r²SCAN predicts that Re substituting for Mg (Re_Mg) in orthorhombic MgZnO2 (space group Pmc21) (ordered alloy) has a Q_Bader(Re), q = +4 of 2.72 e, a Q_Bader(Re), q = +3 of 2.43 e and a Q_Bader(Re), q = 0 of 1.41 e.
CCSD(T)//ωB97X-D3(BJ) gives the gas-phase protolysis GeH4 + (CH3)2NNH2 → GeH3NHN(CH3)2 + H2 (remark: the same calculation in ωB97M-V missed its lab check on activation energies; its basis overbinds saddles with such heavy atoms, so the barrier is probably too low) a ΔH‡(298 K) relative to separated reactants on the singlet surface of 206.1 kJ/mol.